Simulation summary

With PET-MAD-S 1.6 (machine-learned potential), we obtain for orthorhombic Au3Ba2Pb [Pmm2] (at the lattice parameters of Ba2Au3Ge) a minimum optical phonon frequency ω_min at the Γ point (imaginary modes negative) of 30.65 cm-1. Calculations on orthorhombic Ge2Si2TiZr [F222] with LDA (VWN) yield a DOS within ~0.2 eV of E_F of 0.372 states/eV per atom. With r²SCAN, we obtain for triclinic BrCl5GaLuRb2 [P1] an electron band mass of 0.74 m0. With PBEsol, we obtain for Sr2Zr3O8 [C2/m] an isotropic aggregate V_S of 3.148 km s⁻¹ and a Debye temperature Θ_D from the average sound velocity of 424.2 K.